Simulation summary

SrY$_3$HfN$_5$ in P3m1, trigonal was studied in DFT (r2SCAN), where its magnetic moment equals 0.00 μB per atom.
NiScAlS$_4$ in Imma, orthorhombic was studied in r²SCAN+rVV10, where its volume equals 18.7 Å³ per atom.
Within r²SCAN+rVV10, TeF$_4$ in P4$_1$, tetragonal is found to have a magnetic moment of 0.00 μB per atom.
Ti4CrFeC4H2 in P4mm was studied in DFT (r2SCAN), where its formation energy equals -0.61 eV per atom.
Ca$_3$Ga$_3$As$_4$ in P$\bar{3}$m1, trigonal was studied in DFT (r2SCAN), where its density equals 4.48 g/cm³, its energy above competing phases equals 249 meV/atom, its cohesive energy equals 3.33 eV/atom and its states at Fermi level equals 0.29 per eV per atom.
Mn$_2$Co$_2$Si in R$\bar{3}$m, rhombohedral was studied in DFT (r2SCAN), where its gain of a spin spiral over the lowest collinear order equals 0.0 meV per magnetic atom, its twist of the spin spiral equals 0 ° per nm and its angle from collinear of the spiral's nearest spins that turn equals 0.00 °.
NbP2 in C2/m was studied in DFT (r2SCAN), where its formation energy equals -0.77 eV per atom.
Zr$_2$Be$_2$SiB in P$\bar{6}$2m, hexagonal was studied in DFT (r2SCAN), where its shear modulus equals 140 GPa and its Young's modulus equals 324 GPa.